Computed values

According to PBEsol, trigonal CuAgGe2 (P-3m1) has a resistivity times mean free path, ρλ (mean over directions) of 8.961 10⁻¹⁶ Ω m², a resistivity times mean free path, ρλ (in the basal plane) of 7.812 10⁻¹⁶ Ω m², a resistivity times mean free path, ρλ (along c) of 12.69 10⁻¹⁶ Ω m², a Poisson's ratio (Hill average) of 0.365, a longitudinal speed of sound in a polycrystal of 4.114 km/s and a transverse speed of sound in a polycrystal of 1.896 km/s.
According to PBEsol, trigonal HfSiC2 (P3m1) has a static dielectric constant of 18.0.
According to RPBE+D3+SOC, rock-salt MgSe (Fm-3m) has a theoretical band gap of 1.77 eV. As measured, MgSe (zinc blende, F-43m) has a band gap of 4.05 eV (300 K).
According to PBE, orthorhombic TiSiO4 (Cmmm) has a bulk modulus of 236 GPa.